First-principles data

PBEsol with the coupling to phonons run on MgZr2Re intermetallic (space group Fm-3m, No. 225) finished: Sommerfeld coefficient γ = 8.44 mJ/(mol K²)
PBEsol with the coupling to phonons run on rhenium beryllium silicide ReBe4Si (space group F-43m, No. 216) finished: Sommerfeld coefficient γ = 8.52 mJ/(mol K²)
PBEsol with the coupling to phonons run on ZrPtAl intermetallic (space group P-62m, No. 189) finished: Sommerfeld coefficient γ = 7.16 mJ/(mol K²)
PBEsol with the coupling to phonons run on LiRh6SiP3 (space group P-6m2) finished: Sommerfeld coefficient γ = 14.37 mJ/(mol K²)